Calculated properties

BaCO$_{3}$ (space group R32, rhombohedral) by hybrid DFT (HSE06) -> calculated E$_{g}$^dir 5.979 eV
BiS$_{2}$ (space group C2/c, monoclinic) by SCAN0 -> calculated E$_{g}$^dir 1.833 eV
AlP (space group P4$_{2}$/mnm, tetragonal), +1.5% uniaxial strain parallel to [001] by HSEsol -> calculated E$_{g}$^dir 2.257 eV; vs experiment: unstrained AlP (phase not stated): smallest direct gap = 3.62 eV (77 K)
GaAlB$_{2}$N$_{4}$ (space group Cm, monoclinic), -0.8% equibiaxial strain in (100) by TPSSh -> calculated E$_{g}$^dir 4.901 eV
Zn$_{2}$SCl$_{2}$ (space group P$\bar{3}$m1, trigonal) by DFT (LDA) -> calculated E$_{g}$^dir 1.908 eV
BeCu2Cl4 (space group I-42m), at 8 GPa by PBEsol+D3(BJ) -> calculated E$_{g}$^dir 2.583 eV
Bi3ScS3Te3 (space group Pm) by PBEsol0 -> calculated E$_{g}$^dir 2.148 eV
HfSSe (space group P3m1, trigonal), +1% equibiaxial strain in (0001) by HSE06+D3(BJ) -> calculated E$_{g}$^dir 1.847 eV, E$_{strain}$ 2.302 meV per atom, direction-averaged in-plane stress σ$_{ip}$ (positive for tension) 1.620 GPa